| Crystal | Symmetry | System | Functional | Remark | Result | experiment |
|---|---|---|---|---|---|---|
| CaMg2Pd9 intermetallic | P4/mmm | V_Pd⁰ center (site 1 of 4), 24 atoms per supercell | DFT-PBEsol | - | DOS within ~0.4 eV of E_F 0.784 states/eV per atom | - |
| barium ruthenium iridium germanide (BaRuIrGe2) | I-4m2 | (100)-oriented surface, film 8.5 angstroms in thickness | TASK | - | electron affinity χ 3.4 eV | - |
| Fe2O3 | - | (100) film, about 10 Å thick, with Al for the outermost Fe | hybrid DFT (HSE06) | doubtful | computed band gap 2.5 eV | - |
| CaYNi2As2 | P-3m1 | Sb substituting for As, 25% Sb | DFT-PBEsol | - | DOS within ~0.4 eV of E_F 0.629 states/eV per atom | - |
| Ti2RuCoSi2 | Pmn21 | - | hybrid DFT (HSE06) | - | computed band gap 0.0 eV | - |
| PbSnSTe | P21/m | (110) surface, 11.0 Å film | TM | doubtful: it includes the strain energy of another functional's geometry | surface formation energy 0.3 J m⁻² | - |
| scandium telluride (Sc2Te) | C2/m | - | DFT-PBEsol | - | minimum interatomic distance 2.862 Å | - |
| AgMnSe2 | R3m | - | DFT-PBEsol | not the ground state | DOS within ~0.2 eV of E_F 0.533 states/eV per atom; Fermi-surface average of v_F 3.321 10⁵ m/s; spin polarization P close to the Fermi level 22.99 %; maximum local spin moment 3.597 Bohr magnetons | - |
| half-Heusler TiPtGe | F-43m | Na substituting for Ge, 1 in 8 | DFT-PBEsol | - | computed largest eigenvalue gap in the neighborhood of the Fermi level 0.201 eV; computed E_LUMO − E_HOMO 0.000 eV | - |
| Ag3AsS4 | Pmn21 | Nb_Ag center (site 2 of 2), 1 out of 12 | evGW0@r²SCAN | - | computed E_LUMO − E_HOMO 0.728 eV | - |
| UAs2 | Pnma | - | DFT (r2SCAN) | - | DOS within ~0.4 eV of E_F 0.722 states/eV per atom; spin polarization P close to the Fermi level 82.17 %; maximum local spin moment 2.042 Bohr magnetons | UAs2 (P4/nmm): ordered moment = 1.6 μB (for U, 4.2 K) |
| FeZn2 intermetallic | I41/amd | - | DFT-PBEsol | - | unit cell dimension a 3.703 Å; c lattice constant 21.80 Å; theoretical density 8.294 g cm⁻³; avg. NN distance r_NN 2.565 Å; minimum interatomic distance 2.545 Å | - |
| KLiO | Cmce | (110) surface, 12.8 Å film | HISS | - | electron affinity χ 0.7 eV | - |
| titanium niobium oxide (TiNbO4) | I41md | (110)-oriented surface, film 4.7 angstroms in thickness | DFT (LDA) | - | workfunction 4.4 eV | - |
| PdFeOTe | P4/nmm | - | hybrid DFT (HSE06) | - | computed band gap 0.0 eV | - |
| Ti4Pd4Zn intermetallic | I4/mmm | (001)-oriented surface, film 3.8 angstroms in thickness | PET-OMat-S (machine-learned potential) | - | surface formation energy 1.7 J m⁻² | - |